Crystal & Case & Functional & Remark & Result \\
\hline
gaseous WClBr2 & name: dibromochlorotungsten & PBE0-D3(BJ)//ωB97X-D3(BJ) & not checked against measurements & vertical ionization energy 8.23 eV; vertical electron affinity 1.56 eV; adiabatic electron affinity 1.96 eV; anion vertical detachment energy 2.61 eV \\
amorphous TiO2 with 4.1 OH per nm² & reaction O-H* + Ru(EtCp)(NC4H4) → O-Ru(NC4H4)* + EtCpH (Ru(EtCp)(NC4H4) = (ethylcyclopentadienyl)(pyrrolyl)ruthenium), 1.46 nm² cell & HSE06-D3(BJ)//r2SCAN+rVV10 & not checked against measurements; one patch of a glass that a learned potential made & reaction energy (from the separated reactants to the adsorbed products) 0.05 eV \\
InGaZnO4 (amorphous) & O atom (bonded to 2 Ga and 1 Zn; 3.29 Å from the defect) at an O vacancy holding one H (charge -1; as H on metal; the missing O was bonded to 2 Ga and 1 Zn; nearest metals Ga at 1.9 Å, Zn at 2.5 Å, Ga at 2.9 Å, Ga at 3.1 Å and In at 3.6 Å) & LAK on r2SCAN geometries & such values missed their lab check; a learned potential made the glass; metals trap two of the electrons, and in HSE06 such forms are almost never as stable as charge +1; includes a lasting rearrangement of the glass & quadrupole coupling C_Q of ¹⁷O 5.91 MHz \\
gas-phase reaction BEt3 + H2O → BEt2(OH) + C2H6 & - & r2SCAN-D4//PBE0-D3(BJ) & - & reaction enthalpy at 298 K -137.0 kJ/mol \\